Calculated properties

(100) BaCaCdPAs surface (space group Cmc2_1, no. 36), 6.5 Å slab | r2SCAN | EA 3.0 eV
(100) BeZn3Te4 surface (space group I-42m, no. 121), 8.9 Å slab | HISS | EA 4.3 eV
Tl2MnSnCl6 (space group R-3), (11-20) surface, 14.8 Å film | r2SCAN (remark: not the ground state) | EA 3.3 eV
(001) RhPSe surface (space group P2_13, no. 198), 11.6 Å slab | HSE06 | EA 4.8 eV
(010) ytterbium(II) bromide surface (space group Pnnm, no. 58), 13.5 Å slab | TASK (remark: 4f levels left out) | EA 1.1 eV
Mg2Cd3S2Se3 (space group Cm), (010) surface, 6.3 Å film | HISS | EA 3.4 eV
SrMgBiI (space group R-3m, no. 166), two-dimensional crystal, 1L nanosheet | rVV10 | EA 3.8 eV
(010) HfSnGe2O8 surface (space group Cmmm, no. 65), 9.9 Å slab | LDA | EA 5.8 eV
(110) Pb5SSe4 surface (space group I4/m, no. 87), 13.6 Å slab | N12 | EA 3.4 eV
(010) RbCo3O6 surface (space group C2/m, no. 12), 8.4 Å slab | PBEsol | EA 5.4 eV
(110) Ba2Se3 surface (space group I4_1md, no. 109), 12.8 Å slab | HISS+SOC | EA 3.1 eV
hashemite (barium chromate), (100) slab, 9.0 Å slab | HSE06 | EA 2.6 eV
ZrPtSSe3 (space group Pm, no. 6), two-dimensional crystal, 1L nanosheet | r2SCAN+D3(BJ)-ATM (remark: doubtful) | EA 4.8 eV
CdInSbS (space group R3m), (11-20) surface, 4.4 Å film | r2SCAN+SOC | EA 3.3 eV
(100) InAl4Sb5 surface (space group I-4, no. 82), 4.9 Å slab | r2SCAN | EA 4.6 eV
(010) Zn2HfO4 surface (space group Pbam, no. 55), 9.6 Å slab | r2SCAN | EA 2.8 eV
(110) Ca3SnSe4 surface (space group P4/mmm, no. 123), 5.9 Å slab | LDA | EA 2.7 eV
(010) KAuCdS2 surface (space group P2/c, no. 13), 10.7 Å slab | vdW-DF-C09 | EA 2.8 eV
(100) Mg2CdZn2Se5 surface (space group Imm2, no. 44), 8.2 Å slab | N12 | EA 3.5 eV
(11-20) Ge5SSe3Te surface (space group R3m, no. 160), 7.9 Å slab | HISS | EA 3.9 eV
Cd3Zn2S5, (100) slab, slab thickness ca. 8 Å, Miller indices {110} in the underlying cubic lattice, O substitution at the outermost S positions | sX-LDA | EA 4.5 eV
(001) SrMgSn surface (space group Pnma, no. 62), 4.4 Å slab | PBEsol+D3(BJ) | EA 1.0 eV
Cu2TeBr6 (space group R-3, no. 148), two-dimensional crystal, 1L nanosheet | rVV10 | EA 4.9 eV
Na2HgSnSe4 (space group I-4), (100) surface, 16.8 Å film | r2SCAN | EA 4.3 eV